Calculated properties

1. amorphous SiO2 with 4.1 OH per nm², carrying the product of Ru(chd)(CO)3 → Ru(chd)(CO)2* + CO, reaction Ru(chd)(CO)2* + H2 → RuH(CO)2(chd·H)*, 1.45 nm² cell, gas at 10 Pa: transition-state theory on r2SCAN+rVV10 (remark: not checked against measurements; one patch of a glass that a learned potential made; the precursor's own reaction is doubtful; the slab has a lower form; with estimated vibrations) log10 of the pre-exponential factor for the reaction from the adsorbed state in s⁻¹ at 250 °C 9.3, log10 k$_{fwd}$ (k$_{fwd}$ in s⁻¹, adsorbed reactant) at 250 °C -3.4